First-principles data

We ran r2SCAN on a-(SnO2)0.52(ZnO)0.32(WO3)0.16 (remark: a learned potential made the glass) and found that its low-frequency dielectric constant is 15.2.

When amorphous Ti50Si24La13Nb13 oxide is calculated with r2SCAN (remark: a learned potential made the glass), the low-frequency dielectric constant is 19.1.

When amorphous Zn70Zr30 oxide is calculated with r2SCAN (remark: a learned potential made the glass), the low-frequency dielectric constant is 18.8.

We ran r2SCAN on a-(TiO2)0.55(HfO2)0.45 (remark: a learned potential made the glass) and found that its low-frequency dielectric constant is 25.1.

When a-Sb43S57 (at.%) is calculated with r2SCAN (remark: a learned potential made the glass), the low-frequency dielectric constant is 19.8.

We ran r2SCAN on a-SiO0.898N0.735 (remark: a learned potential made the glass) and found that its low-frequency dielectric constant is 5.60.

When a-In2O3–Ga2O3 (95 mol% In2O3, 5 mol% Ga2O3) is calculated with r2SCAN (remark: a learned potential made the glass), the low-frequency dielectric constant is 15.6.

When a-(HfO2)0.667(Ta2O5)0.333 is calculated with r2SCAN (remark: a learned potential made the glass), the low-frequency dielectric constant is 20.3.